Computed values

Compound & System & Method & Remark & Result \\
\hline
amorphous In-Ga-Zn oxide (In:Ga:Zn = 5:1:6) & O atom (bonded to 2 In and 1 Ga; 3.17 Å from the defect) at interstitial H (charge -1; as H on metal; nearest metals Zn at 1.6 Å, Zn at 1.7 Å, In at 3.1 Å, In at 3.4 Å and Zn at 3.4 Å) & r2SCAN & such values missed their lab check; a learned potential made the glass; usually not the lowest form at this charge; includes a lasting rearrangement of the glass & quadrupole coupling C_Q of ¹⁷O 5.56 MHz; field-gradient asymmetry η 0.40 \\
a-In-Zn-O (cation ratio In:Zn = 1:2) & O atom (bonded to 3 In and 1 Zn; 2.44 Å from the defect) at an O vacancy (charge 0; the missing O was bonded to 1 In and 3 Zn; nearest metals Zn at 1.5 Å, Zn at 1.7 Å, Zn at 1.8 Å, In at 2.8 Å and In at 2.9 Å) & r2SCAN & such values missed their lab check; a learned potential made the glass; the sign means little, as η is near 1 & quadrupole coupling C_Q of ¹⁷O 2.65 MHz; field-gradient asymmetry η 0.95 \\
amorphous In-Zn oxide (In:Zn = 1:5) & O atom (bonded to 1 In and 2 Zn; to 1 In and 3 Zn without the defect; 2.26 Å from the defect) at an O vacancy holding one H (charge +1; as H on metal; the missing O was bonded to 1 In and 3 Zn; nearest metals Zn at 2.1 Å, Zn at 2.2 Å, Zn at 2.4 Å, In at 2.4 Å and Zn at 3.1 Å) & HSE06 on r2SCAN geometries & such values missed their lab check; a learned potential made the glass & quadrupole coupling C_Q of ¹⁷O -3.99 MHz \\
a-In-Zn-O (cation ratio In:Zn = 2:1) & O atom (bonded to 3 In and 1 Zn; 3.62 Å from the defect) at an O vacancy with one H 3.1 Å away (charge -1; as H on metal; the missing O was bonded to 3 In; the metals nearest to the vacant site are In at 1.5 Å, In at 2.1 Å, In at 2.4 Å, Zn at 2.4 Å and In at 3.6 Å) & LAK on r2SCAN geometries & such values missed their lab check; a learned potential made the glass; it may ionize in a larger cell; metals trap two of the electrons, and in HSE06 such forms are almost never as stable as charge +1; includes a lasting rearrangement of the glass & quadrupole coupling C_Q of ¹⁷O 2.72 MHz \\
a-In-Ga-O (cation ratio In:Ga = 3:1) & O atom (bonded to 3 In and 1 Ga at 1.97 to 2.20 Å), non-defective cell, melt-quench realization 5 & LAK on r2SCAN geometries & such values missed their lab check; a learned potential made the glass & quadrupole coupling C_Q of ¹⁷O 1.43 MHz \\
amorphous InGaZnO_x (In/Ga/Zn molar ratio 2/3/1) & O atom (bonded to 2 In and 1 Zn; 2.64 Å from the defect) at interstitial H (charge -1; as H on metal; nearest metals In at 1.8 Å, In at 2.1 Å, Ga at 2.7 Å, Ga at 2.8 Å and In at 3.2 Å) & HSE06 on r2SCAN geometries & such values missed their lab check; a learned potential made the glass; the structure isn't a minimum in HSE06; usually not the lowest form at this charge; includes a lasting rearrangement of the glass & quadrupole coupling C_Q of ¹⁷O 4.86 MHz \\
amorphous InGaZnO_x (In/Ga/Zn molar ratio 1/1/4) & O atom (bonded to 1 In and 3 Zn; 2.22 Å from the defect) at an O vacancy (charge +2; the missing O was bonded to 1 In, 1 Ga and 2 Zn; nearest metals Zn at 2.1 Å, Zn at 2.3 Å, Ga at 2.3 Å, In at 2.6 Å and Ga at 2.9 Å) & r2SCAN & such values missed their lab check; a learned potential made the glass & quadrupole coupling C_Q of ¹⁷O -2.48 MHz; field-gradient asymmetry η 0.43 \\
a-Ga-Zn-O (cation ratio Ga:Zn = 2:1) & O atom (bonded to 2 Ga and 1 Zn; 3.54 Å from the defect) at interstitial H (charge +1; as a hydroxyl; nearest metals Zn at 2.3 Å, Ga at 2.4 Å, Zn at 2.5 Å, Ga at 2.7 Å and Ga at 3.2 Å) & r2SCAN & such values missed their lab check; a learned potential made the glass; includes a lasting rearrangement of the glass & quadrupole coupling C_Q of ¹⁷O 5.93 MHz; field-gradient asymmetry η 0.87 \\
amorphous In-Ga oxide (In:Ga = 1:1) & O atom (bonded to 1 In and 2 Ga; 3.71 Å from the defect) at interstitial H (charge +1; as a hydroxyl; nearest metals Ga at 2.5 Å, In at 2.6 Å, In at 2.9 Å, Ga at 3.1 Å and Ga at 3.2 Å) & r2SCAN & such values missed their lab check; a learned potential made the glass & quadrupole coupling C_Q of ¹⁷O 5.34 MHz; field-gradient asymmetry η 0.17 \\
a-In-Ga-O (cation ratio In:Ga = 1:5) & O atom (neighbours Ga at 1.85 Å (which has 4 O), Ga at 1.90 Å (4 O), Ga at 1.92 Å (5 O); 3.09 Å from the defect) at an O vacancy holding one H (charge -1; as H on metal; the missing O was bonded to 3 Ga; nearest metals Ga at 1.8 Å, Ga at 1.8 Å, Ga at 2.6 Å, Ga at 3.4 Å and Ga at 3.5 Å) & r2SCAN & such values missed their lab check; a learned potential made the glass; metals trap two of the electrons, and in HSE06 such forms are almost never as stable as charge +1; includes a lasting rearrangement of the glass & quadrupole coupling C_Q of ¹⁷O -3.95 MHz; field-gradient asymmetry η 0.80 \\
amorphous In-Ga oxide (In:Ga = 1:2) & O atom (bonded to 1 In and 2 Ga at 1.85 to 2.21 Å), defect-free, quenched sample 8 & LAK on r2SCAN geometries & such values missed their lab check; a learned potential made the glass & quadrupole coupling C_Q of ¹⁷O 4.59 MHz \\
amorphous InGaZnO_x (In/Ga/Zn molar ratio 3/1/1) & O atom (bonded to 2 In and 1 Zn; 3.52 Å from the defect) at an O vacancy with one H 3.9 Å away (charge -1; as H on metal; the missing O was bonded to 2 In and 1 Zn; the metals nearest to the vacant site are Ga at 1.1 Å, Zn at 1.8 Å, Zn at 2.0 Å, In at 3.3 Å and Zn at 3.4 Å) & r2SCAN & such values missed their lab check; a learned potential made the glass; it may ionize in a larger cell; metals trap two of the electrons, and in HSE06 such forms are almost never as stable as charge +1 & quadrupole coupling C_Q of ¹⁷O 4.41 MHz; field-gradient asymmetry η 0.34 \\
a-In-Ga-O (cation ratio In:Ga = 2:1) & O atom (bonded to 1 In and 2 Ga at 1.82 to 2.14 Å), non-defective cell, melt-quench realization 5 & LAK on r2SCAN geometries & such values missed their lab check; a learned potential made the glass; the sign means little, as η is near 1 & quadrupole coupling C_Q of ¹⁷O 3.88 MHz \\
a-Ga-Zn-O (cation ratio Ga:Zn = 1:2) & O atom (bonded to 1 Ga and 2 Zn; 2.55 Å from the defect) at interstitial H (charge -1; as H on metal; nearest metals Zn at 1.7 Å, Zn at 1.8 Å, Zn at 1.9 Å, Zn at 2.6 Å and Zn at 3.3 Å) & LAK on r2SCAN geometries & such values missed their lab check; a learned potential made the glass; usually not the lowest form at this charge & quadrupole coupling C_Q of ¹⁷O 4.38 MHz \\
amorphous In-Ga-Zn oxide (In:Ga:Zn = 1:3:6) & O atom (bonded to 1 Ga and 2 Zn; 3.05 Å from the defect) at interstitial H (charge +1; as a hydroxyl; nearest metals Zn at 2.4 Å, Zn at 2.4 Å, Zn at 2.5 Å, Ga at 2.6 Å and Zn at 2.6 Å) & HSE06 on r2SCAN geometries & such values missed their lab check; a learned potential made the glass & quadrupole coupling C_Q of ¹⁷O 5.68 MHz \\
amorphous InGaZnO_x (In/Ga/Zn molar ratio 1/4/1) & O atom (bonded to 3 Ga and 1 Zn; to 3 Ga and 2 Zn without the defect; 3.64 Å from the defect) at an O vacancy holding one H (charge -1; as H on metal; the missing O was bonded to 1 In, 2 Ga and 1 Zn; nearest metals Ga at 1.7 Å, Zn at 2.1 Å, In at 2.3 Å, Ga at 2.6 Å and Ga at 3.4 Å) & r2SCAN & such values missed their lab check; a learned potential made the glass; metals trap two of the electrons, and in HSE06 such forms are almost never as stable as charge +1; includes a lasting rearrangement of the glass & quadrupole coupling C_Q of ¹⁷O 3.06 MHz; field-gradient asymmetry η 0.31 \\
amorphous In-Ga-Zn oxide (In:Ga:Zn = 3:1:2) & O atom (bonded to 3 In and 1 Zn; 3.95 Å from the defect) at interstitial H (charge -1; as a hydroxyl; nearest metals Ga at 2.3 Å, In at 2.6 Å, In at 2.8 Å, In at 2.8 Å and Ga at 3.0 Å) & LAK on r2SCAN geometries & such values missed their lab check; a learned potential made the glass; it may ionize in a larger cell; metals trap two of the electrons, and in HSE06 such forms are almost never as stable as charge +1 & quadrupole coupling C_Q of ¹⁷O -3.23 MHz \\
amorphous Ga-Zn oxide (Ga:Zn = 1:5) & O atom (bonded to 2 Ga and 1 Zn at 1.83 to 1.95 Å), defect-free, quenched sample 3 & r2SCAN with semicore states & such values missed their lab check; a learned potential made the glass & quadrupole coupling C_Q of ¹⁷O 4.27 MHz \\
amorphous InGaZnO_x (In/Ga/Zn molar ratio 2/1/3) & O atom (bonded to 1 In and 3 Zn; 3.46 Å from the defect) at an O vacancy holding two H (charge 0; as two H on metals; the missing O was bonded to 1 Ga and 3 Zn; nearest metals Zn at 1.9 Å, Zn at 2.0 Å, Zn at 2.5 Å, Ga at 3.2 Å and Zn at 3.3 Å) & HSE06 on r2SCAN geometries & such values missed their lab check; a learned potential made the glass & quadrupole coupling C_Q of ¹⁷O 1.34 MHz \\
a-In-Zn-O (cation ratio In:Zn = 5:1) & O atom (bonded to 2 In and 2 Zn; 3.10 Å from the defect) at an O vacancy with one H 2.8 Å away (charge -1; as H on metal; the missing O was bonded to 2 In and 1 Zn; the metals nearest to the vacant site are In at 1.8 Å, Zn at 1.9 Å, In at 2.5 Å, Zn at 2.7 Å and In at 3.6 Å) & LAK on r2SCAN geometries & such values missed their lab check; a learned potential made the glass; it may ionize in a larger cell; metals trap two of the electrons, and in HSE06 such forms are almost never as stable as charge +1 & quadrupole coupling C_Q of ¹⁷O -3.39 MHz \\
amorphous InGaZnO_x (In/Ga/Zn molar ratio 3/2/1) & O atom (bonded to 2 In and 2 Ga; 3.62 Å from the defect) at interstitial H (charge -1; as a hydroxyl; nearest metals Ga at 2.5 Å, In at 2.7 Å, In at 2.9 Å, In at 2.9 Å and In at 3.0 Å) & HSE06 on r2SCAN geometries & such values missed their lab check; a learned potential made the glass; it may ionize in a larger cell; metals trap two of the electrons, and in HSE06 such forms are almost never as stable as charge +1; includes a lasting rearrangement of the glass & quadrupole coupling C_Q of ¹⁷O 2.43 MHz \\
amorphous phase of InGaZnO4 (270 K/ps quench) & O atom (bonded to 3 Ga; 3.56 Å from the defect) at an O vacancy with one H 2.7 Å away (charge -1; as H on metal; the missing O was bonded to 1 In, 1 Ga and 1 Zn; the metals nearest to the vacant site are In at 1.3 Å, Ga at 1.6 Å, Zn at 2.7 Å, In at 3.1 Å and Ga at 3.4 Å) & r2SCAN & such values missed their lab check; a learned potential made the glass; metals trap two of the electrons, and in HSE06 such forms are almost never as stable as charge +1 & quadrupole coupling C_Q of ¹⁷O 6.21 MHz; field-gradient asymmetry η 0.43 \\
a-Ga-Zn-O (cation ratio Ga:Zn = 1:1) & O atom (bonded to 2 Ga and 1 Zn; 2.45 Å from the defect) at an O vacancy holding two H (charge +2; as one H on metal and a hydroxyl; the missing O was bonded to 2 Ga and 1 Zn; nearest metals Ga at 1.7 Å, Ga at 1.9 Å, Zn at 2.3 Å, Zn at 2.7 Å and Ga at 3.4 Å) & HSE06 on r2SCAN geometries & such values missed their lab check; a learned potential made the glass & quadrupole coupling C_Q of ¹⁷O 4.90 MHz \\
amorphous InGaZnO_x (In/Ga/Zn molar ratio 2/1/2) & O atom (bonded to 2 In and 1 Zn; 3.86 Å from the defect) at an O vacancy (charge +2; the missing O was bonded to 1 In, 1 Ga and 1 Zn; nearest metals Ga at 1.9 Å, Zn at 2.0 Å, In at 2.6 Å, Ga at 3.3 Å and Ga at 3.3 Å) & HSE06 on r2SCAN geometries & such values missed their lab check; a learned potential made the glass; includes a lasting rearrangement of the glass & quadrupole coupling C_Q of ¹⁷O -4.36 MHz \\